RPBE run on fcc Au Σ11 (113)[1-10] symmetric tilt grain boundary containing S solute, area per solute atom of 0.71 nm² (remark: the same calculation in r2SCAN missed its lab check) finished: E_seg at the most favorable segregation site, relative to a substitutional site in bulk Au (negative if bound) = -0.27 eV